First-principles data

formula & symmetry & method & constant-volume specific heat capacity at 298 K [J/g·K] \\
\hline
CuGeO3 & P21/c & r2SCAN & 0.496 \\
monoclinic Hg$_{2}$SO$_{4}$ & #13 & r2SCAN+rVV10 & 0.253 \\